Computed values

monoclinic HfO₂ (space group P2₁/c), pair made of an O-site vacancy and Nb on the Hf site, O sublattice position coordinated by 4 Hf atoms, mean separation 2.20 Å, total spin magnetization 1 μB (charge state 0), 2 μB (charge state -1) by r²SCAN (remark: the host also self-traps holes; such energies were too low in their lab check) -> vertical emission energy for recombination of a valence band hole with the defect in charge state -1 3.08 eV, vertical photoionisation energy for hole release from charge state 0 4.58 eV
β-Si₃N₄, pair made of H in an interstitial position and P on the Si site, net spin moment: 0 μB for charge +2, 1 μB for charge +1, metastable defect configuration for charge +1 by HISS (remark: one charge is never the lowest (negative U); the pair isn't bound at some charges; such values missed their lab check) -> vertical emission energy for radiative electron capture at charge state +2 0.69 eV, vertical optical ionization energy, electron to the conduction band, initial charge state +1 3.90 eV, vertical emission energy for recombination of a valence band hole with the defect in charge state +1 2.72 eV, vertical photoionisation energy for hole release from charge state +2 5.93 eV